compound  symmetry  case  functional  formation enthalpy [eV]
Ag3 Ge1 S4  Pmn2$_1$  neutral S vacancy defect (site 2 of 3), 32-atom simulation cell, with respect to the elemental phases  MACE-MPA-0 (machine-learned potential)  0.3